Simulation summary

Q: What does harmonic transition-state theory on RPBE//rev-vdW-DF2 give for the loss of one H atom from adsorbed Si2H6 to the Ru(0001) surface, leaving SiH3SiH2* and H*, at an oxygen precoverage of 5.9 atoms per nm² (1.02 nm² cell) (remark: an adsorbate has partly split; it may split as it lands)?
A: The log10 kf(200 °C) in s⁻¹ is 12.8, the log10 kf(300 °C) in s⁻¹ is 12.9 and the log10 kf(400 °C) in s⁻¹ is 12.9.